According to DFT (r2SCAN), La at the Mo Σ3 (111) symmetric tilt GB with [1-10] tilt axis (bcc) (solute on the Mo site 1.9 Å away from the interface plane, boundary area of 0.69 nm² per solute atom) (remark: this method missed its lab check) has a ΔE_seg (bulk Mo substitutional reference, negative = exothermic segregation) of -2.06 eV.